First-principles data

Calculations on Mg6MnAs2 (space group P3) with r²SCAN yield a density of states within about 0.4 eV of the Fermi level of 0.434 states/eV per atom, a spin polarisation near the Fermi level of -19.21 % and a largest spin moment on one atom of 4.036 μB.

With GGA-PBEsol, we obtain for TaRu3O8 (space group #12) (at 5 GPa) a density of states within about 0.4 eV of the Fermi level of 0.688 states/eV per atom.

Calculations on Ti2NbVO8 (space group #10) with AM05 yield a density of states within about 0.4 eV of the Fermi level of 0.319 states/eV per atom, a spin polarisation near the Fermi level of 81.41 % and a largest spin moment on one atom of 1.589 μB.

With r²SCAN, we obtain for V3WGe8 (space group #71) a density of states within about 0.4 eV of the Fermi level of 0.391 states/eV per atom.

With TM, we obtain for Cr4Al11 (space group #2) (+3.6% uniaxial strain along [100]) a density of states within about 0.4 eV of the Fermi level of 0.450 states/eV per atom, a spin polarisation near the Fermi level of -39.68 % and a largest spin moment on one atom of 1.764 μB.

With LDA, we obtain for hcp Si (space group #194) a density of states within about 0.4 eV of the Fermi level of 0.410 states/eV per atom and an energy relative to the Pm-3m structure of 151.0 meV/atom.

Calculations on Cu3Nb2S8 (space group #164) with LDA yield a density of states within about 0.4 eV of the Fermi level of 0.620 states/eV per atom and a largest spin moment on one atom of 0.000 μB.

Calculations on Sc4PSeS2 (space group P2/m) with GGA-PBEsol yield a density of states within about 0.4 eV of the Fermi level of 0.436 states/eV per atom.